| compound | case | functional | remark | result |
|---|---|---|---|---|
| loss of H⁺ from the neutral complex [SnCl₂(OH)₂(H₂O)₂] to give [SnCl₂(OH)₃(H₂O)]⁻ in water | - | r²SCAN-D4/SMD//B3LYP-D4 with 12 explicit outer waters | the same calculation in ωB97M-V/SMD missed its lab check; the method's mean absolute error on like measurements is 2.6 log units | pKa (25 °C) 0.6 |
| aqueous B(OH)₂-OB(OH)₂ + OH⁻ reaction (B–O cleavage, B₂O₃ cluster model) | 3 additional explicit water molecules, 1 M etchant, associative mechanism | r²SCAN-D4/SMD//B3LYP-D4 | this method missed its lab check | relative Gibbs energy of the pre-reactive complex (25 °C, separated reactants as zero) -19.1 kJ/mol; activation free energy ΔG‡ from the isolated reactants to TS1 at 25 °C (H transfer with formation of the B-O bond) 20.0 kJ/mol; ΔG(separated reactants → intermediate adduct) at 25 °C -25.0 kJ/mol; free energy of the second transition state (B–O bond breaking) relative to the isolated reactants at 25 °C 13.8 kJ/mol; Gibbs free energy of the product complex relative to the separated reactants at 25 °C -27.6 kJ/mol |
| polar orthorhombic (Pca21) ZrO2 with K on 6.25% of the cation sites and compensating vacancies on 4.69% of the O sites | stress-free, one quasi-random Zr30K2O61 cell, single domain, axis 1 the long one and 3 along the polarization as counted from fluorite | DFT-LDA | not checked against measurements; a more distorted form of the stress-free polar phase is lower | elastic stiffness C44 75 GPa; elastic stiffness C55 79 GPa; elastic stiffness C66 101 GPa |
| wurtzite AlN co-doped with Sr (25% of cation sites) and Hf (25% of cation sites) | 0 GPa, Al₂₄Sr₁₂Hf₁₂N₄₈ quasirandom supercell, single configuration | r²SCAN+rVV10 | - | effective coordination number (ECN) of Al 3.8; average bond distance of Al to its bonded neighbors 1.915 Å; effective coordination number (ECN) of Sr 4.3; average bond distance of Sr to its bonded neighbors 2.494 Å; effective coordination number (ECN) of Hf 3.8; average bond distance of Hf to its bonded neighbors 2.058 Å |